Computed values

compound & symmetry & system & functional & result \\
\hline
nickel aluminate & I4$_{1}$/amd, tetragonal & Sn substitutional on Ni, on 1 of 4 sublattice sites & PBEsol & substitution energy E$_{sub}$ -0.27 eV \\
X2 phase yttrium orthosilicate & - & Sr substitutional on Y (6-fold site), on 1 of 8 sublattice sites & MS0 & total magnetic moment per cell 1 Bohr magnetons; maximum spin magnetic moment on a single atom 0.471 Bohr magnetons \\